When ordered MoS0.5Se1.5 [Imm2] (+2% (010) biaxial strain) is calculated with rev-vdW-DF2, the volume is 20 Å³/atom.